Calculated properties

| formula | symmetry | theory | result |
|---|---|---|---|
| La5Mg4Cu4 | I4/m | r²SCAN | volume 24.8 A^3/atom |
| Ti5Ga3O | P63/mcm | r²SCAN | per-atom electron population of the occupied Ti(3d) states 2.8; band center ε_3d − EF of occupied Ti states -1.62 eV; per-atom electron population of the occupied Ga(4s) states 1.2; band center ε_4s − EF of occupied Ga states -6.71 eV; per-atom electron population of the occupied Ga(4p) states 2.6; band center ε_4p − EF of occupied Ga states -2.34 eV |
| Ba2Ca2Bi2Se | I4/mmm | r²SCAN+rVV10 | volume 37.7 A^3/atom |
| Mn2Rh9Pd | P4/mmm | r²SCAN | net spin moment 0.00 Bohr magnetons per atom |
| Cs4Pa3Si4O17 | C2/m | r²SCAN | per-atom electron population of the occupied Cs(5p) states 5.9; band center ε_5p − EF of occupied Cs states -10.06 eV; per-atom electron population of the occupied Pa(6d) states 1.6; band center ε_6d − EF of occupied Pa states -6.45 eV; per-atom electron population of the occupied Pa(5f) states 1.6; band center ε_5f − EF of occupied Pa states -4.29 eV |
| Gd7YO12 | I212121 | r²SCAN | density of states effective mass for electrons 0.39 m_e; electron effective density of states (Nc) at 300 K 6.1e+18 cm^-3; spacing of the two lowest conduction bands in the spin channel of the CBM 0.44 eV; energy separation to the opposite-spin conduction band minimum 0.19 eV; hole effective mass mh* 8.4 m_e; mh* (DOS) 4.8 m_e |
| MgGa2O4 | Cm | HSE | theoretical band gap 4.46 eV |
| Mg2Pd4AuTe | R-3m | r²SCAN | DOS at EF 0.29 per eV per atom |